Relaxed structures from a DFT study of the etch step (*Ge)SiBr3 + HF(g) → *GeH + SiBr3F(g) (HF breaking the last Si-Ge back bond) on Ge(111), with one H on each top Ge atom

They can include metastable forms, forms that only their symmetry keeps from distorting, and reference structures, such as a clean host or a free molecule. Many lattices were held, and may come from another functional. Learned potentials proposed many of the starting structures, and made any amorphous part.

A slab (3 Br, 1 F, 54 Ge, 18 H and 1 Si atoms), relaxed in r2SCAN+rVV10 with the first 27 atoms held:
77
Lattice="11.9997 0 0 -5.9999 10.3921 0 0 0 27.5" pbc="T T F"
H 0 0 6
H 4 0 6
H 8 0 6
H -2 3.464 6
H 2 3.464 6
H 6 3.464 6
H -4 6.928 6
H 0 6.928 6
H 4 6.928 6
Ge 0 0 7.541
Ge 4 0 7.541
Ge 8 0 7.541
Ge -2 3.464 7.541
Ge 2 3.464 7.541
Ge 6 3.464 7.541
Ge -4 6.928 7.541
Ge 0 6.928 7.541
Ge 4 6.928 7.541
Ge 0 2.309 8.358
Ge 4 2.309 8.358
Ge 8 2.309 8.358
Ge -2 5.773 8.358
Ge 2 5.773 8.358
Ge 6 5.773 8.358
Ge -4 9.237 8.358
Ge 0 9.237 8.358
Ge 4 9.237 8.358
Ge 0 2.314 10.794
Ge 4 2.318 10.791
Ge 8.004 2.308 10.788
Ge -1.995 5.772 10.793
Ge 2 5.775 10.806
Ge 6.001 5.778 10.805
Ge -4 9.237 10.791
Ge 0.009 9.237 10.79
Ge 4.007 9.235 10.805
Ge 2.005 1.154 11.591
Ge 5.999 1.156 11.588
Ge 10.004 1.155 11.613
Ge 0.002 4.619 11.632
Ge 4.003 4.625 11.637
Ge 8.004 4.615 11.604
Ge -1.993 8.087 11.59
Ge 2.008 8.083 11.635
Ge 6.007 8.083 11.646
Ge 2.01 1.144 14.019
Ge 5.987 1.153 14.014
Ge 8.009 4.612 14.042
Ge -1.988 8.093 14.018
Ge 10.005 1.155 14.055
Ge 0.006 4.618 14.08
Ge 4.004 4.604 14.095
Ge 1.991 8.097 14.091
Ge 6.032 8.096 14.109
Ge 7.985 0.031 14.831
Ge 1.998 3.432 14.844
Ge 6.021 3.444 14.834
Ge -1.997 3.46 14.849
Ge -3.952 6.914 14.828
Ge -0.015 6.933 14.849
Ge -1.997 10.39 14.829
Ge 0.017 0.028 14.853
Ge 4.01 6.933 14.859
H 0.065 0.095 16.392
H 7.919 0.085 16.373
H 1.995 3.347 16.386
H 6.041 3.379 16.38
H 9.989 3.455 16.398
H -3.831 6.883 16.364
H -0.078 6.97 16.392
H -1.99 10.39 16.376
Si 3.991 6.96 17.247
F -4.425 8.914 17.921
H 7.079 8.133 18.037
Br 2.286 5.839 18.108
Br 5.852 6.024 18.097
Br 3.938 9.014 18.077

A slab (3 Br, 1 F, 54 Ge, 18 H and 1 Si atoms), relaxed in r2SCAN+rVV10 with the first 27 atoms held:
77
Lattice="11.9997 0 0 -5.9999 10.3921 0 0 0 27.5" pbc="T T F"
H 0 0 6
H 4 0 6
H 8 0 6
H -2 3.464 6
H 2 3.464 6
H 6 3.464 6
H -4 6.928 6
H 0 6.928 6
H 4 6.928 6
Ge 0 0 7.541
Ge 4 0 7.541
Ge 8 0 7.541
Ge -2 3.464 7.541
Ge 2 3.464 7.541
Ge 6 3.464 7.541
Ge -4 6.928 7.541
Ge 0 6.928 7.541
Ge 4 6.928 7.541
Ge 0 2.309 8.358
Ge 4 2.309 8.358
Ge 8 2.309 8.358
Ge -2 5.773 8.358
Ge 2 5.773 8.358
Ge 6 5.773 8.358
Ge -4 9.237 8.358
Ge 0 9.237 8.358
Ge 4 9.237 8.358
Ge -0.001 2.31 10.794
Ge 4.003 2.309 10.791
Ge 8.003 2.31 10.794
Ge -1.998 5.773 10.795
Ge 1.997 5.777 10.798
Ge 6.002 5.776 10.795
Ge -4 9.24 10.793
Ge 0.002 9.237 10.797
Ge 3.997 9.239 10.799
Ge 2.004 1.158 11.605
Ge 6.004 1.156 11.61
Ge 10.002 1.155 11.619
Ge 0.001 4.616 11.616
Ge 4 4.619 11.603
Ge 8.002 4.619 11.611
Ge -2 8.084 11.607
Ge 2.001 8.084 11.632
Ge 6 8.085 11.613
Ge 2.008 1.157 14.044
Ge 4.003 4.619 14.043
Ge -2.002 8.088 14.047
Ge 6.004 1.155 14.051
Ge 10.004 1.154 14.065
Ge 0 4.615 14.058
Ge 8.004 4.619 14.054
Ge 2 8.086 14.084
Ge 6.002 8.089 14.057
Ge 0.016 0.008 14.841
Ge 4.005 0.002 14.839
Ge -1.998 3.463 14.849
Ge 2.007 3.464 14.838
Ge 6.004 3.465 14.833
Ge -3.997 6.928 14.838
Ge -0.011 6.924 14.837
Ge 4.008 6.922 14.83
Ge 8.001 0.008 14.858
H 0.063 0.034 16.386
H 7.983 0.032 16.406
H -1.997 3.466 16.4
H 2.017 3.456 16.389
H 6.001 3.465 16.385
H -3.99 6.93 16.389
H -0.051 6.913 16.386
H 4.027 6.875 16.37
H -1.991 10.389 16.39
F 4.225 9.31 17.809
Br 1.805 7.662 18.689
Si 3.8 8.457 19.07
Br 5.261 6.855 19.324
Br 3.795 9.791 20.796

A slab (3 Br, 1 F, 54 Ge, 18 H and 1 Si atoms), relaxed in r2SCAN+rVV10 with the first 27 atoms held:
77
Lattice="11.9997 0 0 -5.9999 10.3921 0 0 0 27.5" pbc="T T F"
H 0 0 6
H 4 0 6
H 8 0 6
H -2 3.464 6
H 2 3.464 6
H 6 3.464 6
H -4 6.928 6
H 0 6.928 6
H 4 6.928 6
Ge 0 0 7.541
Ge 4 0 7.541
Ge 8 0 7.541
Ge -2 3.464 7.541
Ge 2 3.464 7.541
Ge 6 3.464 7.541
Ge -4 6.928 7.541
Ge 0 6.928 7.541
Ge 4 6.928 7.541
Ge 0 2.309 8.358
Ge 4 2.309 8.358
Ge 8 2.309 8.358
Ge -2 5.773 8.358
Ge 2 5.773 8.358
Ge 6 5.773 8.358
Ge -4 9.237 8.358
Ge 0 9.237 8.358
Ge 4 9.237 8.358
Ge 0.001 2.308 10.788
Ge 4.004 2.316 10.789
Ge 8.003 2.31 10.793
Ge -1.999 5.77 10.792
Ge 2.003 5.777 10.803
Ge 6.004 5.775 10.802
Ge -4.004 9.235 10.789
Ge 0.007 9.232 10.791
Ge 3.998 9.235 10.806
Ge 6.001 1.15 11.59
Ge 2.007 1.155 11.585
Ge 10.005 1.154 11.615
Ge 0.003 4.614 11.605
Ge 4.004 4.623 11.631
Ge 8.004 4.617 11.621
Ge -1.999 8.084 11.59
Ge 2.003 8.081 11.649
Ge 6 8.081 11.633
Ge 6.002 1.146 14.018
Ge 2.023 1.152 14.01
Ge 0.004 4.614 14.044
Ge -1.999 8.093 14.017
Ge 10.007 1.151 14.056
Ge 4.009 4.6 14.089
Ge 8.009 4.616 14.067
Ge 1.982 8.096 14.113
Ge 6.024 8.094 14.089
Ge 0.031 0.027 14.832
Ge 4.012 -0.001 14.825
Ge 1.995 3.441 14.833
Ge 6.021 3.434 14.84
Ge -1.987 3.458 14.842
Ge -3.968 6.928 14.845
Ge -0.034 6.916 14.831
Ge 7.996 0.03 14.855
Ge 4.007 6.928 14.853
H 4.005 0 16.371
H 0.108 0.084 16.374
H 7.958 0.107 16.393
H 6.033 3.345 16.382
H 1.983 3.374 16.379
H -1.975 3.461 16.393
H -0.152 6.881 16.367
H -3.9 6.957 16.389
Si 4.034 6.959 17.242
F 0.443 8.926 17.895
H 0.931 8.145 18.034
Br 5.733 5.833 18.108
Br 2.172 6.032 18.101
Br 4.097 9.016 18.065

A slab (3 Br, 1 F, 54 Ge, 18 H and 1 Si atoms), relaxed in r2SCAN+rVV10 with the first 27 atoms held:
77
Lattice="11.9997 0 0 -5.9999 10.3921 0 0 0 27.5" pbc="T T F"
H 0 0 6
H 4 0 6
H 8 0 6
H -2 3.464 6
H 2 3.464 6
H 6 3.464 6
H -4 6.928 6
H 0 6.928 6
H 4 6.928 6
Ge 0 0 7.541
Ge 4 0 7.541
Ge 8 0 7.541
Ge -2 3.464 7.541
Ge 2 3.464 7.541
Ge 6 3.464 7.541
Ge -4 6.928 7.541
Ge 0 6.928 7.541
Ge 4 6.928 7.541
Ge 0 2.309 8.358
Ge 4 2.309 8.358
Ge 8 2.309 8.358
Ge -2 5.773 8.358
Ge 2 5.773 8.358
Ge 6 5.773 8.358
Ge -4 9.237 8.358
Ge 0 9.237 8.358
Ge 4 9.237 8.358
Ge -0.003 2.311 10.778
Ge 4.007 2.316 10.797
Ge 7.995 2.307 10.789
Ge -1.998 5.778 10.789
Ge 2.006 5.775 10.803
Ge 5.998 5.777 10.802
Ge -4.003 9.231 10.797
Ge 0.004 9.233 10.8
Ge 4.002 9.23 10.804
Ge 6.001 1.148 11.617
Ge 1.999 1.158 11.573
Ge 10.001 1.155 11.59
Ge 0.001 4.616 11.592
Ge 4.005 4.622 11.646
Ge 8.004 4.617 11.593
Ge -1.996 8.085 11.619
Ge 2.006 8.078 11.646
Ge 6 8.078 11.65
Ge 2 1.157 13.993
Ge 10.003 1.154 14.022
Ge 0 4.607 14.022
Ge 8.014 4.611 14.026
Ge 5.996 1.14 14.06
Ge 4.009 4.596 14.11
Ge -1.993 8.097 14.063
Ge 1.991 8.082 14.109
Ge 6.025 8.086 14.114
Ge 0.009 0.031 14.828
Ge 3.973 0.019 14.837
Ge 8.015 0.019 14.848
Ge 1.98 3.44 14.83
Ge 6.039 3.444 14.841
Ge -1.992 3.456 14.819
Ge -3.961 6.902 14.847
Ge -0.015 6.897 14.844
Ge 4.006 6.922 14.892
H 0.023 0.106 16.373
H 3.853 0.091 16.371
H 8.082 0.087 16.391
H 1.916 3.383 16.374
H 6.114 3.415 16.384
H -1.987 3.456 16.369
H -3.886 6.849 16.389
H -0.032 6.796 16.388
F -0.215 9.331 17.223
Si 4.076 6.873 17.308
H 0.561 8.845 17.411
Br 4.042 4.811 18.123
Br 5.886 7.87 18.115
Br 2.383 7.91 18.38

A slab (3 Br, 1 F, 54 Ge, 18 H and 1 Si atoms), relaxed in r2SCAN+rVV10 with the first 27 atoms held:
77
Lattice="11.9997 0 0 -5.9999 10.3921 0 0 0 27.5" pbc="T T F"
H 0 0 6
H 4 0 6
H 8 0 6
H -2 3.464 6
H 2 3.464 6
H 6 3.464 6
H -4 6.928 6
H 0 6.928 6
H 4 6.928 6
Ge 0 0 7.541
Ge 4 0 7.541
Ge 8 0 7.541
Ge -2 3.464 7.541
Ge 2 3.464 7.541
Ge 6 3.464 7.541
Ge -4 6.928 7.541
Ge 0 6.928 7.541
Ge 4 6.928 7.541
Ge 0 2.309 8.358
Ge 4 2.309 8.358
Ge 8 2.309 8.358
Ge -2 5.773 8.358
Ge 2 5.773 8.358
Ge 6 5.773 8.358
Ge -4 9.237 8.358
Ge 0 9.237 8.358
Ge 4 9.237 8.358
Ge -0.004 2.313 10.793
Ge 4.001 2.316 10.789
Ge 7.998 2.31 10.789
Ge -1.998 5.769 10.793
Ge 2.001 5.773 10.805
Ge 6.002 5.777 10.805
Ge -4.004 9.236 10.79
Ge 0.008 9.23 10.79
Ge 4.004 9.234 10.805
Ge 5.999 1.148 11.585
Ge 2.003 1.156 11.584
Ge 9.996 1.155 11.61
Ge 0.002 4.618 11.627
Ge 4.003 4.622 11.633
Ge 8.002 4.615 11.616
Ge -1.998 8.083 11.587
Ge 2.009 8.079 11.638
Ge 6.003 8.083 11.646
Ge 5.99 1.139 14.012
Ge 2.014 1.154 14.01
Ge 9.996 1.159 14.049
Ge -2 8.089 14.013
Ge 0.003 4.616 14.074
Ge 4.008 4.597 14.091
Ge 8.003 4.618 14.059
Ge 1.991 8.086 14.097
Ge 6.031 8.099 14.108
Ge 0.015 0.041 14.826
Ge 7.988 0.019 14.838
Ge 1.998 3.438 14.846
Ge 6.02 3.427 14.834
Ge 9.999 3.462 14.85
Ge -0.026 6.932 14.842
Ge -2.001 10.386 14.82
Ge -3.961 6.923 14.852
Ge 4.014 6.926 14.855
H 7.939 0.064 16.384
H 0.055 0.152 16.362
H 6.035 3.333 16.376
H 1.995 3.35 16.389
H 9.998 3.451 16.4
H -3.871 6.929 16.39
H -0.104 6.966 16.384
H -1.998 10.385 16.367
Si 4.031 6.888 17.243
F -4.496 9.037 17.964
Br 5.792 5.826 18.07
Br 2.213 5.956 18.098
Br 4.134 8.966 18.098
H 6.583 8.964 18.08
